Calculations on a neutral Li interstitial in trigonal ZrLiCsF6 (P312) (27-atom cell, μi = μi(pure element)) with PBEsol yield a formation energy of 0.68 eV.
With optB88-vdW, we obtain for neutral Ni on the Ga site (4-fold site) in tetragonal Ga2NiPtSr (P4/nmm) (30-atom cell, μi = μi(pure element)) (remark: doubtful: it includes the strain energy of another functional's geometry) a formation energy of 1.04 eV.